Calculated properties

r²SCAN ΔSCF on r²SCAN+rVV10 geometries run on bare (100)-oriented copper surface, surface Cu atom (bonded to H and 8 Cu, and to Si of the adsorbate; 0.1 Å above the adsorbate-free surface's top heavy atom; Cu-Cu 2.45 to 2.68 Å, Cu-adsorbate Si 2.41 Å) beside reacted SiH4 (split into SiH2 (on Cu) and 2 × H (on Cu)), coverage 0.99 × 10¹⁴ cm⁻² (remark: its lab check passed, but had no case like this; other products may be lower) finished: Cu 2p3/2 binding energy (referenced to the Fermi level, calibrated to one measured line) = 932.93 eV, EB(Cu 2p3/2) − EB(substrate Cu 2p3/2) = 0.13 eV, initial-state term of ΔEB(Cu 2p3/2) relative to the substrate line = 0.02 eV, final-state component of the Cu 2p3/2 CLS (referenced to the substrate line) = 0.11 eV